At the HSE06 hybrid DFT level, W on Ga's site with added H near the interface of amorphous Al2O3 on β-Ga2O3(-201) (0.3 Å on the β-Ga2O3 side of interface 1) (remark: one site in one model; shallow levels aren't counted; the passivant doesn't stay bonded at the defect) shows a stable charge with the Fermi level at the VBM of β-Ga2O3 of 4 e and a stable charge with the Fermi level at the CBM of β-Ga2O3 of 0.00 e.